Task: estimate the r²SCAN-L result for tetragonal Pb4HgS3Se2 (#107).
Answer: volume 26.9 Å³/atom

Task: estimate the rMGGAC result for cubic AuAgZnIn (#216).
Answer: density of states within about 0.2 eV of the Fermi level 0.186 states/eV per atom and mean Fermi velocity 15.50 10⁵ m/s

Task: estimate the BLYP result for hexagonal Mo2ZnC (#187).
Answer: energy of formation 0.04 eV/atom

Task: estimate the HSE06 result for tetragonal CaRhSn5 (#123).
Answer: volume 24.2 Å³/atom